DFT results

complexation equilibrium [Zn(H2O)6]²⁺ + C8H4O4²⁻ ⇌ [Zn(C8H4O4)(H2O)5] + H2O in water, ligand, in any protonation state: phthalate by ωB97M-V/C-PCM//B3LYP-D4 with no outer waters (remark: the same calculation in ωB97M-V/SMD missed its lab check) => log10 of the association constant at 25 °C 18.5
the aqueous equilibrium [Co(H2O)6]²⁺ + C3H6NO2⁻ ⇌ [Co(C3H6NO2)(H2O)4]⁺ + 2 H2O, ligand, in any protonation state: L-alaninate by r2SCAN-D4/SMD//B3LYP-D4 with no outer waters (remark: the same calculation in ωB97M-V/SMD missed its lab check; the method's mean absolute error on like measurements is 8.8 log units) => log10 of the association constant at 25 °C 13.9
reaction [Fe(H2O)6]³⁺ + NCS⁻ ⇌ [Fe(NCS)(H2O)5]²⁺ + H2O in aqueous solution, ligand, in any protonation state: thiocyanate by ωB97M-V/C-PCM//B3LYP-D4 with no outer waters (remark: the same calculation in ωB97M-V/SMD missed its lab check) => log10 of the association constant at 25 °C 14.6
reaction [Ru(H2O)6]³⁺ + NO3⁻ ⇌ [Ru(NO3)(H2O)5]²⁺ + H2O in aqueous solution, ligand, in any protonation state: nitrate by r2SCAN-D4/SMD//B3LYP-D4 with 12 explicit outer waters (remark: the same calculation in ωB97M-V/SMD missed its lab check; the method's mean absolute error on like measurements is 1.9 log units) => log10 of the association constant at 25 °C 3.1
the aqueous equilibrium [Zn(H2O)6]²⁺ + C2H4NO2⁻ ⇌ [Zn(C2H4NO2)(H2O)4]⁺ + 2 H2O, ligand, in any protonation state: acetohydroxamate by ωB97M-V/SMD//B3LYP-D4 with 12 explicit outer waters plus a DLPNO-CCSD(T) correction found without them (remark: the same calculation in ωB97M-V/SMD missed its lab check; the method's mean absolute error on like measurements is 2.3 log units) => log10 of the association constant at 25 °C 8.3
displacement of 2 H2O from [Ni(H2O)6]²⁺(aq) by C5HF6O2⁻(aq) to form [Ni(C5HF6O2)(H2O)4]⁺(aq), ligand, in any protonation state: hexafluoroacetylacetonate by r2SCAN-D4/SMD//B3LYP-D4 with 12 explicit outer waters (remark: the same calculation in ωB97M-V/SMD missed its lab check; the method's mean absolute error on like measurements is 1.9 log units) => log10 of the association constant at 25 °C 9.2
reaction [Ni(H2O)6]²⁺ + CH4N2S ⇌ [Ni(CH4N2S)(H2O)5]²⁺ + H2O in aqueous solution, ligand, in any protonation state: thiourea by ωB97M-V/SMD//B3LYP-D4 with no outer waters (remark: this method missed its lab check; the method's mean absolute error on like measurements is 8.1 log units) => log10 of the association constant at 25 °C 0.7, standard molar Gibbs energy of reaction at 25 °C -3.7 kJ mol⁻¹
anation of aqueous [WF6(H2O)] by F⁻ to give [WF7]⁻ and H2O by DLPNO-CCSD(T)/CBS//B3LYP-D4 plus ωB97M-V/SMD solvation with no outer waters (remark: the same calculation in ωB97M-V/SMD missed its lab check; the method's mean absolute error on like measurements is 9.5 log units) => log10 of the association constant at 25 °C 25.5
the aqueous equilibrium [Fe(H2O)6]³⁺ + C6H5N3 ⇌ [Fe(C6H5N3)(H2O)5]³⁺ + H2O, ligand, in any protonation state: benzotriazole by ωB97M-V/C-PCM//B3LYP-D4 with no outer waters (remark: the same calculation in ωB97M-V/SMD missed its lab check) => log10 of the association constant at 25 °C 2.2
the aqueous equilibrium [Cr(H2O)6]³⁺ + C6H4O2²⁻ ⇌ [Cr(C6H4O2)(H2O)4]⁺ + 2 H2O, ligand, in any protonation state: catecholate by PBE0-D3(BJ)/SMD//B3LYP-D4 with no outer waters (remark: the same calculation in ωB97M-V/SMD missed its lab check; the method's mean absolute error on like measurements is 8.8 log units) => log10 of the association constant at 25 °C 46.2
anation of aqueous [SnF4(H2O)2] by F⁻ to give [SnF5(H2O)]⁻ and H2O by ωB97M-V/SMD//B3LYP-D4 with 12 explicit outer waters (remark: this method missed its lab check; the method's mean absolute error on like measurements is 1.8 log units) => log10 of the association constant at 25 °C 4.7, standard molar Gibbs energy of reaction at 25 °C -26.9 kJ mol⁻¹
the aqueous equilibrium [Pt(H2O)4]²⁺ + SO4²⁻ ⇌ [Pt(SO4)(H2O)3] + H2O, ligand, in any protonation state: sulfate by r2SCAN-D4/SMD//B3LYP-D4 with no outer waters (remark: the same calculation in ωB97M-V/SMD missed its lab check; the method's mean absolute error on like measurements is 8.8 log units) => log10 of the association constant at 25 °C 18.2
the aqueous equilibrium [Cu(H2O)6]²⁺ + C2H6O7P2²⁻ ⇌ [Cu(C2H6O7P2)(H2O)3] + 3 H2O, ligand, in any protonation state: 1-hydroxyethane-1,1-diphosphonate by ωB97M-V/C-PCM//B3LYP-D4 with no outer waters (remark: the same calculation in ωB97M-V/SMD missed its lab check) => log10 of the association constant at 25 °C 24.0
reaction [Zn(H2O)6]²⁺ + C2H3N ⇌ [Zn(C2H3N)(H2O)5]²⁺ + H2O in aqueous solution, ligand, in any protonation state: acetonitrile by ωB97M-V/SMD//B3LYP-D4 with 12 explicit outer waters (remark: this method missed its lab check; the method's mean absolute error on like measurements is 1.8 log units) => log10 of the association constant at 25 °C 1.2, standard molar Gibbs energy of reaction at 25 °C -6.7 kJ mol⁻¹
formation of [Mg(C2H3O2)(H2O)5]⁺ from [Mg(H2O)6]²⁺ and C2H3O2⁻ with release of H2O in aqueous solution, ligand, in any protonation state: acetate by r2SCAN-D4/SMD//B3LYP-D4 with 12 explicit outer waters (remark: the same calculation in ωB97M-V/SMD missed its lab check; the method's mean absolute error on like measurements is 1.9 log units) => log10 of the association constant at 25 °C 2.0
C2H4NO2⁻ binding to [Co(H2O)6]³⁺ in water to give [Co(C2H4NO2)(H2O)4]²⁺ with release of 2 H2O, ligand, in any protonation state: glycinate by DLPNO-CCSD(T)/CBS//B3LYP-D4 plus ωB97M-V/SMD solvation with no outer waters (remark: the same calculation in ωB97M-V/SMD missed its lab check; the method's mean absolute error on like measurements is 9.5 log units) => log10 of the association constant at 25 °C 35.8